Gd3HfO [P-4m2] / hybrid DFT (HSE06) / density of states within about 0.4 eV of the Fermi energy 0.600 states/eV per atom / largest local magnetic moment (spin contribution) 7.149 Bohr magnetons
RuCoNiAl3 [No. 156] / TPSS / density of states within about 0.4 eV of the Fermi energy 0.428 states/eV per atom